Calculated properties

PBEsol+SOC gives Fe3Ni3Sb2As [P-6] (remark: not the ground state; doubtful: it includes the strain energy of another functional's geometry) an energy of mixing from FeNiAs and FeNiSb in the P-62m structure of -13.70 meV/atom. SevenNet-0 (machine-learned potential) predicts that Fe3Ni3SbAs2 [#189] (remark: not the ground state; doubtful: the cell and its end members may not have kept one structure) has an energy of mixing from FeNiAs and FeNiSb in the P-62m structure of 17.91 meV/atom.